Simulation summary

Q: What does transition-state theory on optB88-vdW//r²SCAN+rVV10 give for dicarbonyl(cyclopentadienyl)(ethyl)ruthenium adsorbed on hydroxylated monoclinic ZrO2(-111), with 4.5 bridging OH per nm² (1.33 nm² cell) (remark: not checked against measurements)?
A: The Arrhenius activation energy of molecular desorption (250 °C) is 0.83 eV, the log10 of the rate constant of molecular desorption in s⁻¹ (150 °C) is 8.8, the log10 of the rate constant of molecular desorption in s⁻¹ (250 °C) is 10.7, the log10 of the rate constant of molecular desorption in s⁻¹ (350 °C) is 11.9 and the log10 of the rate constant of molecular desorption in s⁻¹ (450 °C) is 12.8.

Q: What does r2SCAN give for an O atom (bonded to 1 In, 1 Ga and 1 Zn; 1.58 Å from the defect) at interstitial H (charge -1; as a hydroxyl; nearest metals Zn at 2.2 Å, Ga at 2.2 Å, Ga at 2.6 Å, Zn at 2.8 Å and In at 3.1 Å) in amorphous InGaZnO4 (remark: such values missed their lab check; a learned potential made the glass; metals trap two of the electrons, and in HSE06 such forms are almost never as stable as charge +1; includes a lasting rearrangement of the glass)?
A: The quadrupole coupling C_Q of ¹⁷O is 4.10 MHz and the field-gradient asymmetry η is 0.65.

Task: estimate the HSE06 result for a missing nitrogen atom (v_{N}) in wurtzite gallium nitride (P63mc) (charge 0, spin 1/2, about Cs symmetry, nucleus: Ga with 4 N at 1.94 to 1.95 Å, 5.57 Å from the atom with the most spin, mean of 4 alike).
Answer: net spin on the atom (in its Voronoi cell) 0.006 electrons, net s spin on the atom (in its PAW sphere) 0.003 electrons, net p spin on the atom (in its PAW sphere) 0.003 electrons and net d spin on the atom (in its PAW sphere) 0.001 electrons

Task: estimate the r²SCAN+rVV10//rev-vdW-DF2 result for the reaction H2* → 2 H* on Sc/Si-terminated ScSi(010) (axes c < a < b) (remark: not checked against measurements).
Answer: reaction energy (each species adsorbed separately) -0.62 eV

Task: estimate the r²SCAN+rVV10 on rescaled rev-vdW-DF2 geometries result for Ru substituting for one Cu atom at a depth of 5.4 Å in Cu(100) (remark: the same calculation in rev-vdW-DF2 missed its lab check on pure metals).
Answer: substitution energy (Ru taken from solid Ru, Cu returned to solid Cu) 0.99 eV

Q: What does scalar-relativistic r²SCAN give for a two-atom system of uncharged Mo and Rh in free space (lowest-energy state found, separate α and β spatial orbitals)?
A: The expectation value of S² (0.3 Å apart) is 0.76, the expectation value of S² (0.35 Å apart) is 3.76, the expectation value of S² (0.4 Å apart) is 0.75, the expectation value of S² (0.45 Å apart) is 1.67, the expectation value of S² (0.5 Å apart) is 3.80 and the expectation value of S² (0.6 Å apart) is 8.75.

Q: What does r2SCAN give for an O atom (neighbours Zn at 1.94 Å (which has 4 O), In at 2.05 Å (5 O), Zn at 2.16 Å (4 O), In at 2.23 Å (6 O); 2.89 Å from the defect) at an O vacancy holding one H (charge +1; as H on metal; the missing O was bonded to 1 In and 3 Zn; nearest metals Zn at 1.9 Å, Zn at 2.0 Å, Zn at 2.2 Å, In at 2.4 Å and Zn at 3.0 Å) in amorphous indium-zinc oxide (1:1 In:Zn) (remark: such values missed their lab check; a learned potential made the glass)?
A: The quadrupole coupling C_Q of ¹⁷O is -3.74 MHz and the field-gradient asymmetry η is 0.77.

Task: estimate the r²SCAN+rVV10 result for bare Ir(111) following nitrogen adsorption, 7.9 × 10¹⁴ cm⁻² N added (cell area 0.76 nm²) (remark: from a provisional projection).
Answer: mean N-Ir ICOHP (added N bonded to 3 Ir, in an hcp hollow) -4.88 eV and mean N-Ir bond order ICOBI (added N bonded to 3 Ir, in an hcp hollow) 0.69

Task: estimate the PBEsol result for cubic LaIn3 (Pm-3m) (cell and coordinates from the r²SCAN meta-GGA).
Answer: product ρλ of resistivity and mean free path (constant mean free path) 12.4 ×10⁻¹⁶ Ω m²

Q: What does r²SCAN+rVV10 give for a freestanding (100)-oriented HfO2 thin film 4 cation layers thick, cut from the ferroelectric orthorhombic Pca2_1 phase (c-axis polarization, substitution of 2 F for one O on both sides of the slab (2 per side, cell area 25 Å²)) (remark: not checked against measurements)?
A: The surface stress along the cell's 5.01 Å edge (positive if tensile) is 0.41 N/m, the surface stress perpendicular to the cell's 5.01 Å edge (positive if tensile) is -0.56 N/m and the magnitude of the shear surface stress along the cell's 5.01 Å edge is 0.72 N/m.

Task: estimate the r²SCAN+rVV10 result for anatase TiO2 co-doped with 2 La and 1 W on Ti sites per 8 formula units (most stable of the configurations tested, unstressed, P1 space group) (remark: not checked against measurements; the anatase cell is probably only metastable; the anatase cell is partly reconstructed).
Answer: share of O in the valence band edge 0.94, share of Ti in the conduction band edge 0.93 and share of O in the conduction band edge 0.05

Q: What does r²SCAN-D4//ωB97X-D3(BJ) give for the gas-phase dissociation GeHMeCl → GeHCl + CH3 (remark: not checked against measurements)?
A: The bond dissociation energy at 0 K is 1.77 eV.

Task: estimate the r²SCAN on r²SCAN+rVV10 geometries result for a Mo atom (in F4H3MoN2; bonded to 4 F and N, and to N of the surface) of the adsorbed product of the step N-MoF5* + N2H4 → N-MoF4(NHNH2)* + HF (earlier: MoF6 binds at N-H and loses F as HF) on β-Si3N4(0001) (6.0 NH2/nm², 6.0 NH/nm²) (surface coverage 0.67 nm⁻²) (remark: the product may have lower forms).
Answer: Bader charge of Mo (ground state) 2.70 e

Q: What does PBE0-D3(BJ)//ωB97X-D3(BJ) give for the gas-phase dissociative ionization e⁻ + AlMe3(NCMe) → AlMe2(NCMe)⁺ + CH3 + 2 e⁻ (NCMe: acetonitrile) (remark: not checked against measurements)?
A: The thermochemical threshold energy at 0 K is 8.09 eV.

Task: estimate the HSE06 on r²SCAN+rVV10 geometries result for w-AlN:La with La at 16.7% of cation sites (zero stress, single Al40La8N48 SQS, homogeneous polarization switching via the nonpolar h-BN-like phase) (remark: not checked against measurements).
Answer: switching barrier 324.7 meV per formula unit

Task: estimate the PBEsol on r²SCAN+rVV10 geometries result for perovskite SrTiO3 with 1 Y for Ti and 1 interstitial H in 4 formula units (lowest arrangement found, stress-free, space group P1, pseudocubic axes a ≤ b ≤ c) (remark: not checked against measurements).
Answer: mean Born effective charge of H along a 1.62 e, mean Born effective charge of H along b 0.27 e and mean Born effective charge of H along c 0.28 e